Calculated properties

a-InGaZnO4 (low density, 4.75 g/cc), O atom (bonded to 1 In, 1 Ga and 1 Zn; 2.89 Å from the defect) at an O vacancy holding one H (charge -1; as H on metal; the missing O was bonded to 2 In and 1 Ga; nearest metals Ga at 1.8 Å, In at 2.2 Å, Zn at 2.7 Å, Ga at 3.0 Å and In at 3.2 Å) by r2SCAN (remark: not checked against measurements; a learned potential made the glass; it may ionize in a larger cell; metals trap two of the electrons, and in HSE06 such forms are almost never as stable as charge +1; without the cell's charged background, about 0.2 eV higher per unit of positive charge; with the core hole its sign may differ) → ΔEB(O 1s, initial state) with respect to the pristine-film O average -0.12 eV, O 1s binding energy shift without final-state effects, relative to the same atom in the absence of the defect -0.13 eV
amorphous In-Ga oxide (In:Ga = 2:1), O atom (bonded to 3 In; 3.41 Å from the defect) at an O vacancy (charge +2; the missing O was bonded to 3 In and 1 Ga; nearest metals Ga at 2.1 Å, In at 2.2 Å, In at 2.6 Å, In at 2.6 Å and Ga at 3.3 Å) by r2SCAN (remark: not checked against measurements; a learned potential made the glass; without the cell's charged background, about 0.2 eV higher per unit of positive charge; with the core hole its sign may differ) → ΔEB(O 1s, initial state) with respect to the pristine-film O average -0.40 eV, O 1s binding energy shift without final-state effects, relative to the same atom in the absence of the defect -0.14 eV
amorphous In-Ga-Zn-O (In:Ga:Zn = 10:1:1), O atom (bonded to 3 In; to 3 In and 1 Zn without the defect; 3.49 Å from the defect) at interstitial H (charge -1; as H on metal; nearest metals In at 1.8 Å, In at 1.8 Å, In at 3.2 Å, In at 3.3 Å and In at 3.5 Å) by r2SCAN (remark: not checked against measurements; a learned potential made the glass; usually not the lowest form at this charge; includes a lasting rearrangement of the glass; without the cell's charged background, about 0.2 eV higher per unit of positive charge; with the core hole its sign may differ) → ΔEB(O 1s, initial state) with respect to the pristine-film O average -0.12 eV, O 1s binding energy shift without final-state effects, relative to the same atom in the absence of the defect -0.38 eV
amorphous In-Ga-Zn-O (In:Ga:Zn = 3:1:2), O atom (bonded to 1 In and 2 Ga; 2.23 Å from the defect) at an O vacancy holding two H (charge +2; as one H on metal and a hydroxyl; the missing O was bonded to 4 In; nearest metals In at 2.0 Å, In at 2.2 Å, In at 2.3 Å, In at 2.5 Å and Ga at 3.5 Å) by r2SCAN (remark: not checked against measurements; a learned potential made the glass; includes a lasting rearrangement of the glass; without the cell's charged background, about 0.2 eV higher per unit of positive charge; with the core hole its sign may differ) → ΔEB(O 1s, initial state) with respect to the pristine-film O average 0.79 eV, O 1s binding energy shift without final-state effects, relative to the same atom in the absence of the defect 0.21 eV